DFT results

Q: What does rMS-RPBEl give for Cr incorporated on the Fe sublattice (CrFe) in Fe2PtPdSi2 (space group No. 99) (1 in 8) (remark: doubtful: it includes the strain energy of another functional's geometry)?
A: The energy of substitution is 0.51 eV.

Task: estimate the r2SCAN result for the (100) surface plane of Ba2In (space group No. 62) (15.7 Å film).
Answer: mean distance to the closest neighbouring atom 3.614 angstrom, film thickness (nucleus to nucleus) 15.66 angstrom and shortest interatomic distance d_min 3.540 angstrom

Q: What does PBEsol give for As incorporated on the Ge sublattice (AsGe) in Ta3GeN (space group No. 63) (1 in 6)?
A: The density of electronic states g(E) within roughly 0.4 eV on either side of the Fermi level is 0.450 states/eV per atom.

Task: estimate the optB88-vdW result for γ-CuTi-type TiAg.
Answer: density of electronic states g(E) within roughly 0.4 eV on either side of the Fermi level 0.612 states/eV per atom